r²SCAN+U predicts that tetragonal NiSrF4 in #140 has an ab-plane effective electron mass of 4.1 m0 and an electron effective mass m_e* along the c direction of 8.6 m0.